Computed values

crystal & symmetry & case & theory & remark & binding energy of interstitial S to the vacancy (positive if they attract, without zero-point energy) [eV] & binding energy of interstitial S to the vacancy (positive if they attract, with zero-point energy) [eV] \\
\hline
Pt & Fm-3m & S trapped at a vacancy, S next to 8 Pt & r²SCAN & not checked against measurements; run without spin, though r2SCAN would give the crystal moments; the small cell strains the interstitial, raising its energy & 1.90 & 1.94 \\